Calculations on NbMo3S7Se (Cm, No. 8) with BEEF-vdW yield a density of states within about 0.4 eV of the Fermi level of 0.306 states/eV per atom.

With HSE06+D3, we obtain for InGaSSe (R3m, No. 160) a calculated smallest direct gap of 1.582 eV.